Calculated properties

With PBEsol, we obtain for Ag2 Be1 Se4 Ti1 (space group I$\bar{4}$2m, #121) a θ$_{D}$ from elastic constants of 172.7 K.